Simulation summary

interstitial H near the interface of Al2O3 on cation-terminated In0.5Ga0.5As(001), 4.3 Å into the In0.5Ga0.5As from interface 1, the upper cation-terminated (001) face of In0.5Ga0.5As against Al2O3, bonded to 1 As at charge +1, bonded to 1 Ga at charge -1 by DFT-HSE06 (remark: one site in one model; shallow levels aren't counted; its depth differs with its charge) -> stable charge state across the In0.5Ga0.5As band gap 1 e